Calculated properties

crystal  symmetry  case  functional  result
monoclinic RuAsS  P21  -  HSE06  formation enthalpy -0.71 eV/atom
LaRhIn  P31m  neutral In vacancy, 27-atom cell  rev-vdW-DF2  density of states within about 0.4 eV of the Fermi energy 0.717 states/eV per atom
L12 PdCu3  Pm-3m  Ru substituting for Pd, 1 in 8  HSE06  substitution energy E_sub 2.24 eV
BiSbAs2  Pm  Sn substituting for As (next to 2 Bi and 4 Sb), 1 in 16  HSE06  density of states within about 0.4 eV of the Fermi energy 0.138 states/eV per atom